{"compound": "orthorhombic Sr2ZnS3", "space_group": "No. 62", "method": "DFT (r2SCAN)", "percentage change in lattice constant a for a volume change of 1%": 0.38, "per cent change in b-axis length for a unit-cell volume change of 1 per cent": 0.29, "linear strain along c (%) per 1% increase in volume": 0.34}
{"compound": "tetragonal Co2O(PO4)", "space_group": "No. 141", "method": "r2SCAN+U", "percentage change in lattice constant a for a volume change of 1%": 0.22, "linear strain along c (%) per 1% increase in volume": 0.57}
{"compound": "tetragonal BaCrSi4O10", "space_group": "No. 130", "method": "r2SCAN+U", "percentage change in lattice constant a for a volume change of 1%": 0.15, "linear strain along c (%) per 1% increase in volume": 0.70}
{"compound": "Bi4Se3S3", "space_group": "Pmc21", "method": "r2SCAN+rVV10", "percentage change in lattice constant a for a volume change of 1%": 0.13, "per cent change in b-axis length for a unit-cell volume change of 1 per cent": 0.25, "linear strain along c (%) per 1% increase in volume": 0.61}
{"compound": "monoclinic BiRuO4", "space_group": "No. 14", "method": "DFT (r2SCAN)", "percentage change in lattice constant a for a volume change of 1%": 0.46, "per cent change in b-axis length for a unit-cell volume change of 1 per cent": 0.22, "linear strain along c (%) per 1% increase in volume": 0.29}
{"compound": "rhombohedral Ba3MgPtO6", "space_group": "No. 167", "method": "DFT (r2SCAN)", "percentage change in lattice constant a for a volume change of 1%": 0.34, "linear strain along c (%) per 1% increase in volume": 0.32}
{"compound": "tetragonal PrNi2B2C", "space_group": "No. 139", "method": "DFT (r2SCAN)", "percentage change in lattice constant a for a volume change of 1%": 0.30, "linear strain along c (%) per 1% increase in volume": 0.40}
{"compound": "Y3Ge4", "space_group": "Cmcm", "method": "DFT (r2SCAN)", "percentage change in lattice constant a for a volume change of 1%": 0.35, "per cent change in b-axis length for a unit-cell volume change of 1 per cent": 0.28, "linear strain along c (%) per 1% increase in volume": 0.36}
{"compound": "thortveitite-type In2Si2O7", "method": "DFT (r2SCAN)", "percentage change in lattice constant a for a volume change of 1%": 0.28, "per cent change in b-axis length for a unit-cell volume change of 1 per cent": 0.43, "linear strain along c (%) per 1% increase in volume": 0.33}
{"compound": "CuAu-I ordered InGaAs2", "space_group": "No. 115", "method": "r2SCAN+rVV10", "percentage change in lattice constant a for a volume change of 1%": 0.35, "linear strain along c (%) per 1% increase in volume": 0.31}
{"compound": "tetragonal Ba2Mn3As2O2", "space_group": "No. 139", "method": "DFT (r2SCAN)", "percentage change in lattice constant a for a volume change of 1%": 0.23, "linear strain along c (%) per 1% increase in volume": 0.54}
{"compound": "MoSi2O6", "space_group": "C2/c", "method": "r2SCAN+U", "percentage change in lattice constant a for a volume change of 1%": 0.36, "per cent change in b-axis length for a unit-cell volume change of 1 per cent": 0.32, "linear strain along c (%) per 1% increase in volume": 0.29}
{"compound": "rhombohedral SrNiF6", "space_group": "No. 166", "method": "r2SCAN+U", "percentage change in lattice constant a for a volume change of 1%": 0.40, "linear strain along c (%) per 1% increase in volume": 0.21}
{"compound": "Li2ZnSnS4", "space_group": "Pc", "method": "DFT (r2SCAN)", "percentage change in lattice constant a for a volume change of 1%": 0.30, "per cent change in b-axis length for a unit-cell volume change of 1 per cent": 0.29, "linear strain along c (%) per 1% increase in volume": 0.37}
{"compound": "palmierite-type Ba3Nb2O8", "space_group": "R-3m", "method": "DFT (r2SCAN)", "percentage change in lattice constant a for a volume change of 1%": 0.46, "linear strain along c (%) per 1% increase in volume": 0.08}
{"compound": "ZrTe5", "space_group": "Cmcm", "method": "r2SCAN+rVV10", "percentage change in lattice constant a for a volume change of 1%": 0.15, "per cent change in b-axis length for a unit-cell volume change of 1 per cent": 0.64, "linear strain along c (%) per 1% increase in volume": 0.20}
{"compound": "SrO2", "space_group": "Pnma", "method": "DFT (r2SCAN)", "percentage change in lattice constant a for a volume change of 1%": 0.32, "per cent change in b-axis length for a unit-cell volume change of 1 per cent": 0.19, "linear strain along c (%) per 1% increase in volume": 0.49}
{"compound": "orthorhombic BaHfF6", "space_group": "No. 67", "method": "DFT (r2SCAN)", "percentage change in lattice constant a for a volume change of 1%": 0.32, "per cent change in b-axis length for a unit-cell volume change of 1 per cent": -0.25, "linear strain along c (%) per 1% increase in volume": 0.93}
{"compound": "MnP-type IrSi", "space_group": "No. 62", "method": "DFT (r2SCAN)", "percentage change in lattice constant a for a volume change of 1%": 0.16, "per cent change in b-axis length for a unit-cell volume change of 1 per cent": 0.79, "linear strain along c (%) per 1% increase in volume": 0.05}
{"compound": "orthorhombic La3Rh4Ge4", "space_group": "No. 71", "method": "DFT (r2SCAN)", "percentage change in lattice constant a for a volume change of 1%": 0.46, "per cent change in b-axis length for a unit-cell volume change of 1 per cent": 0.23, "linear strain along c (%) per 1% increase in volume": 0.30}
{"compound": "hexagonal ScCuSi", "space_group": "No. 189", "method": "DFT (r2SCAN)", "percentage change in lattice constant a for a volume change of 1%": 0.36, "linear strain along c (%) per 1% increase in volume": 0.27}
{"compound": "trigonal Pd3P2S8", "space_group": "No. 164", "method": "r2SCAN+rVV10", "percentage change in lattice constant a for a volume change of 1%": 0.41, "linear strain along c (%) per 1% increase in volume": 0.18}
{"compound": "orthorhombic V3B4", "space_group": "No. 71", "method": "DFT (r2SCAN)", "percentage change in lattice constant a for a volume change of 1%": 0.30, "per cent change in b-axis length for a unit-cell volume change of 1 per cent": 0.40, "linear strain along c (%) per 1% increase in volume": 0.30}
{"compound": "hexagonal YPt2Sn", "space_group": "No. 194", "method": "DFT (r2SCAN)", "percentage change in lattice constant a for a volume change of 1%": 0.27, "linear strain along c (%) per 1% increase in volume": 0.47}
{"compound": "orthorhombic Sr2SiO4", "method": "DFT (r2SCAN)", "percentage change in lattice constant a for a volume change of 1%": 0.24, "per cent change in b-axis length for a unit-cell volume change of 1 per cent": 0.37, "linear strain along c (%) per 1% increase in volume": 0.39}
{"compound": "AgCuZnSnSe4", "space_group": "I-4", "method": "r2SCAN+rVV10", "percentage change in lattice constant a for a volume change of 1%": 0.34, "linear strain along c (%) per 1% increase in volume": 0.33}
{"compound": "AgScSe2", "space_group": "P-3m1", "method": "DFT (r2SCAN)", "percentage change in lattice constant a for a volume change of 1%": 0.32, "linear strain along c (%) per 1% increase in volume": 0.36}
{"compound": "tetragonal La2Rh2In", "space_group": "No. 127", "method": "DFT (r2SCAN)", "percentage change in lattice constant a for a volume change of 1%": 0.35, "linear strain along c (%) per 1% increase in volume": 0.30}
{"compound": "tetragonal BaPdF4", "space_group": "No. 140", "method": "DFT (r2SCAN)", "percentage change in lattice constant a for a volume change of 1%": 0.36, "linear strain along c (%) per 1% increase in volume": 0.27}
{"compound": "orthorhombic La5Ge2C2", "space_group": "No. 55", "method": "DFT (r2SCAN)", "percentage change in lattice constant a for a volume change of 1%": 0.47, "per cent change in b-axis length for a unit-cell volume change of 1 per cent": 0.34, "linear strain along c (%) per 1% increase in volume": 0.19}
{"compound": "tetragonal YPd2Si2", "space_group": "No. 139", "method": "DFT (r2SCAN)", "percentage change in lattice constant a for a volume change of 1%": 0.43, "linear strain along c (%) per 1% increase in volume": 0.14}
{"compound": "rhombohedral Ba2Mg(BO3)2", "space_group": "No. 166", "method": "DFT (r2SCAN)", "percentage change in lattice constant a for a volume change of 1%": 0.17, "linear strain along c (%) per 1% increase in volume": 0.67}